Calculated properties

a-InGaZnO4 obtained at a quenching rate of 270 K ps⁻¹, Ga atom (bonded to 4 O; 3.63 Å from the defect) at an O vacancy holding two H (charge 0; as two H on metals; the missing O was bonded to 3 Zn; nearest metals Zn at 1.6 Å, Zn at 2.1 Å, Zn at 2.3 Å, Zn at 3.1 Å and In at 3.7 Å)
functional: r²SCAN
remark: such values missed their lab check; a learned potential made the glass; the sign means little, as η is near 1
nuclear quadrupole coupling constant C_Q of ⁷¹Ga: 13.0 MHz
quadrupolar asymmetry parameter η_Q: 0.94

amorphous In-Ga-Zn oxide (In:Ga:Zn = 1:3:2), Ga atom (bonded to 4 O at 1.81 to 1.89 Å) (the lower in coupling of 2 such), defect-free, quenched sample 7
functional: r²SCAN with semicore states
remark: such values missed their lab check; a learned potential made the glass
nuclear quadrupole coupling constant C_Q of ⁷¹Ga: -7.4 MHz